First-principles data

At the r²SCAN level, LuAgSe2(001) [#19] (20.1 Å thick layer) shows a conduction band minimum below the vacuum level of 4.4 eV.
At the r²SCAN+rVV10 level, Pb4SnS3Te2(010) [#107] (6.2 Å thick layer) shows an ionisation energy of 3.9 eV.
At the GGA-PBEsol level, a neutral O vacancy (site 2 of 2) in Sc3AlO6 [#146] (cell size N_atoms = 40) shows a calculated widest band gap in the vicinity of the Fermi level of 2.809 eV and a calculated gap between the highest occupied and lowest unoccupied levels of 1.425 eV.
According to GGA-PBE, MoReS2Te2(110) [#44] (10.2 Å thick layer) has a conduction band minimum below the vacuum level of 4.4 eV.
At the GGA-PBEsol level, Cs4SnTeS3 [#160] shows an E_f of -0.9 eV atom⁻¹.
According to vdW-DF-C09, an O-on-N substitution (next to 6 Al) in ordered Sc0.25Al0.75N [#221] (25% O substitution) (remark: doubtful) has a net magnetic moment of the simulation cell (spin only) of 0.000 μB and a maximum site-projected spin moment of 0.000 μB.
According to r²SCAN, AlBN2(11-20) [#156] (4.3 Å thick layer) has a calculated Eg^dir of 2.409 eV.
At the PBE+D3(BJ) level, PtPI [#156] shows an E_f of -0.2 eV atom⁻¹.
According to MS2, MgZnAl4O8 [#216] has a harmonic mean of the directional hole effective masses of 1.062 mₑ.
According to LDA, Ta at a substitutional site in Nb (columbium) (1 of 32 replaced) has an a-axis lattice constant of 3.249 Å, a mean dopant-site bond length (CN = 8) of 2.824 Å and a ΔV/V (per-atom volumes) of 0.037 %.
According to PET-OMat-S (machine-learned potential), As substituting for S in MgPbSSe [R3m] (1 in 7) has a substitution energy of 1.8 eV.
At the GGA-PBE level, ordered In0.25Al0.75(110) [#47] (7.2 Å thick layer) shows a mean nearest-neighbour distance of 2.896 Å, a height difference between the highest and lowest nuclei in the film of 5.446 Å and a minimum interatomic distance of 2.808 Å.